Calculated properties

DFT (r2SCAN) gives the (101) face of LiCl (P42/mnm) (10.1 Å slab) an ionization potential of 7.69 eV.

DFT (r2SCAN) gives the (010) face of SnHfO4 (P2/c) (11.5 Å slab) an ionization potential of 7.36 eV.

EV93 predicts that the (001) face of WYN3 (Cmcm) (12.0 Å slab) has an ionization potential of 5.94 eV.

hybrid DFT (HSE06) gives the (001) surface of IrAsTe (P213) (9.2 Å film) an ionization potential of 5.15 eV.

hybrid DFT (HSE06) predicts that the (11-20) face of AgYS2 (P3m1) (10.0 Å slab) has an ionization potential of 5.64 eV.

DFT (PBEsol) predicts that the (11-20) face of Al4N2PAs (P3m1) (3.5 Å slab) has an ionization potential of 5.70 eV.

TM gives the (110) face of IrCs3H6 (Fm-3m) (9.5 Å slab) an ionization potential of 3.12 eV.

DFT (r2SCAN) gives the (100) face of NiY2BaO5 (Immm) (3.7 Å slab) (remark: not the ground state) an ionization potential of 4.02 eV.

hybrid DFT (HSE06) predicts that the (11-20) face of Pb3MgS2Se2 (R3m) (10.3 Å slab) has an ionization potential of 4.88 eV.

DFT (PBEsol) gives the (110) face of GaRbCs2F6 (Fm-3m) (12.9 Å slab) an ionization potential of 6.97 eV.

DFT (r2SCAN) predicts that the (11-20) face of HgCdMg2Te4 (P3m1) (6.9 Å slab) has an ionization potential of 5.69 eV.

HSEsol+SOC gives the (001) face of MgCaGe (Pnma) (16.6 Å slab) an ionization potential of 2.63 eV.

DFT (PBEsol) gives the (10-11) face of Li2TeF6 (P-31m) (9.6 Å slab) an ionization potential of 7.17 eV.

HISS predicts that the (11-20) face of PtSrPoO6 (P312) (10.8 Å slab) has an ionization potential of 7.31 eV.

DFT (PBEsol) gives the (10-10) face of Cd2MgS3 (P-3m1) (9.8 Å slab) an ionization potential of 5.15 eV.

HSE12 predicts that the (001) surface of AgBO2 (C2/c) (9.5 Å film) has an ionization potential of 7.68 eV.

HSE06+D3 predicts that a sheet of Al2B4N5P (R3) (2 layers) (remark: doubtful) has an ionization potential of 6.07 eV.

HISS+SOC predicts that the (100) face of AgLaSrSe3 (P21/m) (22.9 Å slab) has an ionization potential of 5.94 eV.

SCAN+rVV10 gives the (100) face of Hg2CdSTe2 (Imm2) (4.5 Å slab) an ionization potential of 5.23 eV.

HISS+SOC gives the (11-20) surface of RbZnP (P-6m2) (10.1 Å film) an ionization potential of 3.93 eV.

DFT (PBEsol) gives a (100) film of BaAl2S4 (about 8 Å thick (on the ordered crystal's own axes), with Se for the outermost S) an ionization potential of 6.13 eV.

rev-vdW-DF2 gives a sheet of alpha-MgCl2 (R-3m) (1-layer slab) an ionization potential of 8.40 eV.

DFT (PBEsol) gives the (11-20) face of Zn3HgS3Te (P3m1) (10.0 Å slab) an ionization potential of 5.27 eV.

DFT-LDA predicts that a (110) film of SrSiAs2 (slab thickness of about 10 Å, surface indexed in the ordered cell) has an ionization potential of 4.48 eV.

DFT (PBEsol) gives the (100) face of Sr2BaO3 (Immm) (3.7 Å slab) an ionization potential of 3.13 eV.

HSEsol gives the (010) face of ZnCu2SiSSe3 (Cm) (3.8 Å slab) an ionization potential of 6.14 eV.

DFT (PBEsol) gives the (11-20) surface of Mn2SnF6 (P-31m) (5.5 Å film) an ionization potential of 5.03 eV.

rVV10 gives a sheet of Mo5S7SeTe2 (Cm) (2-layer stack) (remark: doubtful) an ionization potential of 5.39 eV.

r²SCAN+D4 gives the (001) surface of KHSeO3 (P-1) (11.7 Å film) an ionization potential of 5.69 eV.

DFT (PBEsol) predicts that a (11-20) film of YTlGeBr6 (about 14 Å thick (on the ordered crystal's own axes), with I for the outermost Br) has an ionization potential of 6.33 eV.

DFT (r2SCAN) predicts that a (010) film of CdGeN2 (about 14 Å thick (on the ordered crystal's own axes)) has an ionization potential of 6.00 eV.

DFT (r2SCAN) gives the (100) face of anti-K2NiF4-type K4OBr2 (5.1 Å slab) an ionization potential of 2.69 eV.